Formula, Method, Remark, Result
a-Al0.67Si0.18Bi0.15O1.59, r2SCAN with HSE06's shift, a learned potential made the glass, calculated optical band gap (Tauc) 4.57 eV; optical constant n at 633 nm 1.798
amorphous Si35P30Zr19B16 oxide, r2SCAN with HSE06's shift, a learned potential made the glass, calculated optical band gap (Tauc) 5.81 eV; optical constant n at 633 nm 1.605
a-Te0.56Ge0.22Sb0.22, r2SCAN with HSE06's shift, "a learned potential made the glass; this method failed a lab check: Tauc gap, between like materials", calculated optical band gap (Tauc) 0.618 eV
a-Ti0.49Hf0.28Ta0.23O2.12, r2SCAN with HSE06's shift, a learned potential made the glass, calculated optical band gap (Tauc) 4.20 eV; optical constant n at 633 nm 2.234
a-Ta0.54Ti0.46O2.27, r2SCAN with HSE06's shift, a learned potential made the glass, calculated optical band gap (Tauc) 4.25 eV; optical constant n at 633 nm 2.241
a-Se0.48Ge0.31S0.21, r2SCAN with HSE06's shift, "a learned potential made the glass; this method failed a lab check: Tauc gap, between like materials", calculated optical band gap (Tauc) 1.68 eV
a-Se0.67S0.27As0.06, r2SCAN with HSE06's shift, "a learned potential made the glass; this method failed a lab check: Tauc gap, between like materials", calculated optical band gap (Tauc) 1.56 eV
amorphous Zr75La25 oxide, r2SCAN with HSE06's shift, a learned potential made the glass, calculated optical band gap (Tauc) 5.14 eV; optical constant n at 633 nm 2.143
a-Ta0.4Ti0.39Nb0.21O2.31, r2SCAN with HSE06's shift, a learned potential made the glass, calculated optical band gap (Tauc) 4.29 eV; optical constant n at 633 nm 2.226
a-Te0.52Sb0.4Ge0.08, r2SCAN with HSE06's shift, "a learned potential made the glass; this method failed a lab check: Tauc gap, between like materials", calculated optical band gap (Tauc) 0.605 eV
a-Nb0.88La0.12O2.38, r2SCAN with HSE06's shift, a learned potential made the glass, calculated optical band gap (Tauc) 4.16 eV
a-Se0.49As0.4Sb0.11, r2SCAN with HSE06's shift, "a learned potential made the glass; this method failed a lab check: Tauc gap, between like materials", calculated optical band gap (Tauc) 1.27 eV
a-Se0.41As0.35Ge0.24, r2SCAN with HSE06's shift, "a learned potential made the glass; this method failed a lab check: Tauc gap, between like materials", calculated optical band gap (Tauc) 1.21 eV
"amorphous silicon aluminum oxynitride (Al/(Si+Al) = 0.38, N/(N+O) = 0.22)", r2SCAN with HSE06's shift, a learned potential made the glass, calculated optical band gap (Tauc) 5.78 eV; optical constant n at 633 nm 1.668
amorphous Si84Ba16 oxide, r2SCAN with HSE06's shift, a learned potential made the glass, calculated optical band gap (Tauc) 6.51 eV; optical constant n at 633 nm 1.546
a-Se0.72Te0.19Ge0.09, r2SCAN with HSE06's shift, "a learned potential made the glass; this method failed a lab check: Tauc gap, between like materials", calculated optical band gap (Tauc) 1.17 eV
a-Si0.66Al0.17Y0.17O1.83, r2SCAN with HSE06's shift, a learned potential made the glass, calculated optical band gap (Tauc) 6.45 eV; optical constant n at 633 nm 1.587
amorphous Si72Zn28 oxide, r2SCAN with HSE06's shift, a learned potential made the glass, calculated optical band gap (Tauc) 4.88 eV; optical constant n at 633 nm 1.538
a-(Ta2O5)0.559(Al2O3)0.243(BaO)0.198, r2SCAN with HSE06's shift, a learned potential made the glass, calculated optical band gap (Tauc) 4.90 eV; optical constant n at 633 nm 1.934
a-Te0.55As0.24Ge0.21, r2SCAN with HSE06's shift, "a learned potential made the glass; this method failed a lab check: Tauc gap, between like materials", calculated optical band gap (Tauc) 0.711 eV
a-Hf0.71Ba0.17Al0.12O1.77, r2SCAN with HSE06's shift, a learned potential made the glass, calculated optical band gap (Tauc) 5.61 eV; optical constant n at 633 nm 1.957
a-As0.31Se0.31Ge0.26Ga0.12, r2SCAN with HSE06's shift, "a learned potential made the glass; this method failed a lab check: Tauc gap, between like materials", calculated optical band gap (Tauc) 0.976 eV
a-Ta0.53Ti0.25Sr0.22O2.05, r2SCAN with HSE06's shift, a learned potential made the glass, calculated optical band gap (Tauc) 4.48 eV; optical constant n at 633 nm 2.071
amorphous Si58Sr29Y13 oxide, r2SCAN with HSE06's shift, a learned potential made the glass, calculated optical band gap (Tauc) 6.29 eV; optical constant n at 633 nm 1.635
"amorphous hafnium silicon aluminum oxynitride (Si/(Hf+Si+Al) = 0.34, Al/(Hf+Si+Al) = 0.11, N/(N+O) = 0.5)", r2SCAN with HSE06's shift, a learned potential made the glass, calculated optical band gap (Tauc) 3.67 eV; optical constant n at 633 nm 2.190
a-Se0.39Sb0.38Ge0.23, r2SCAN with HSE06's shift, "a learned potential made the glass; this method failed a lab check: Tauc gap, between like materials", calculated optical band gap (Tauc) 0.551 eV
amorphous Hf64La18Y11Al7 oxide, r2SCAN with HSE06's shift, a learned potential made the glass, calculated optical band gap (Tauc) 5.57 eV; optical constant n at 633 nm 2.038
a-Se0.7Sb0.21Ge0.09, r2SCAN with HSE06's shift, "a learned potential made the glass; this method failed a lab check: Tauc gap, between like materials", calculated optical band gap (Tauc) 1.50 eV
amorphous Al38Hf35Ta27 oxide, r2SCAN with HSE06's shift, a learned potential made the glass, calculated optical band gap (Tauc) 5.04 eV; optical constant n at 633 nm 1.969
a-Hf0.39Al0.33La0.28O1.7, r2SCAN with HSE06's shift, a learned potential made the glass, calculated optical band gap (Tauc) 5.72 eV; optical constant n at 633 nm 1.954
a-Te0.69Ge0.22S0.09, r2SCAN with HSE06's shift, "a learned potential made the glass; this method failed a lab check: Tauc gap, between like materials", calculated optical band gap (Tauc) 0.687 eV
amorphous Hf52Ta27La21 oxide, r2SCAN with HSE06's shift, a learned potential made the glass, calculated optical band gap (Tauc) 5.10 eV; optical constant n at 633 nm 2.072